{"formula": "LaMg6Zn2", "sg": "No. 123", "case": "(001) face", "xc": "r²SCAN", "surface energy γ [J/m²]": 0.80}
{"formula": "Rh2Cd2B", "sg": "No. 63", "case": "(010) face", "xc": "r²SCAN", "surface energy γ [J/m²]": 0.87}
{"formula": "Lu2Mn2O7", "sg": "Fd-3m", "case": "(110) surface", "xc": "r²SCAN", "remark": "may be polar", "surface energy γ [J/m²]": 1.68}
{"formula": "BaAg3Cd2", "sg": "P6/mmm", "case": "(20-21) surface", "xc": "r²SCAN", "surface energy γ [J/m²]": 0.68}